First-principles data

formula  symmetry  method  remark  ratio of bulk modulus to shear modulus  compressional wave velocity [km s⁻¹]  S-wave velocity V$_{S}$ [km s⁻¹]  mean sound speed [km s⁻¹]  Θ$_{D}$ [K]  minimum lattice thermal conductivity κ$_{min}$ [W/mK]
Ca2Rh3IrGa4  P-4m2  r²SCAN  metallic, and in good metals electrons carry most of the heat  3.62  4.53  2.04  2.30  260  0.69